Q: What does PBEsol give for MgLaLuO₄ (space group I4mm, tetragonal) (pressurized to 12 GPa)?
A: The theoretical electronic band gap is 2.71 eV.

Q: What does PBE0 give for Al₄PN₃ (space group P4̄3m, cubic) (remark: doubtful: the step to a band edge, which was taken from another method's bands, may not hold here)?
A: The theoretical electronic band gap is 1.23 eV.

Task: estimate the PBE result for CuSbBr4 (space group P2/m) (at 2 GPa).
Answer: theoretical electronic band gap 0.70 eV

Task: estimate the GW (G0W0@PBE) result for SnPtS₄ (space group P2/m, monoclinic) (+0.5% biaxial strain parallel to (100)).
Answer: theoretical electronic band gap 1.31 eV

Q: What does PBE give for MgZnTe2 (space group P-4m2)?
A: The theoretical electronic band gap is 1.47 eV.

Task: estimate the PW91 result for Fe₇Co (space group Cmmm, orthorhombic).
Answer: theoretical electronic band gap 0.00 eV

Q: What does PBE+D3(BJ) give for a sheet of MgCdCl4 (-1% uniaxial strain in its plane, at right angles to a shortest lattice vector)?
A: The theoretical electronic band gap is 4.46 eV.

Q: What does HSE06 give for Na₆PBi (space group R3̄m, rhombohedral)?
A: The theoretical electronic band gap is 0.51 eV.

Q: What does PBE give for zinc-blende SiGe (+1.6% biaxial strain in (001), no Poisson relaxation)?
A: The theoretical electronic band gap is 0.45 eV.
As measured, Si0.5Ge0.5 (alloy, amorphous) has an optical gap of 1.45 eV (film, hydrogenated a-Si,Ge:H, about 50 at.% Ge, glow discharge, Tauc plot).

Task: estimate the HSE06@PBE result for hexagonal CdSe.
Answer: theoretical electronic band gap 1.45 eV
In the lab, CdSe (P63mc) shows a band gap of 1.74 eV (hexagonal).

Q: What does PBEsol give for Si₅GeN₈ (space group Cc, monoclinic) (uniaxial strain ∥ [100]: -2.4%, transverse dimensions constant)?
A: The theoretical electronic band gap is 4.33 eV.

Q: What does PBE give for Mg2Zn3S4Se (space group R3m) (+1.5% uniaxial strain along [11-20])?
A: The theoretical electronic band gap is 1.70 eV.

Q: What does HSE06@PBE give for calcite-type AlBO₃ (+3% biaxial strain parallel to (0001))?
A: The theoretical electronic band gap is 7.77 eV.

Q: What does PBE give for CoF₂ (space group P4₂/mnm, tetragonal) (remark: not the ground state)?
A: The theoretical electronic band gap is 0.46 eV.

Q: What does PBEsol give for Ba₂PdO₃ (space group Immm, orthorhombic) (+1.5% biaxial strain parallel to (001))?
A: The theoretical electronic band gap is 0.00 eV.

Task: estimate the LDA result for Mo₂SSeTe₂ (space group P3m1, trigonal).
Answer: theoretical electronic band gap 0.30 eV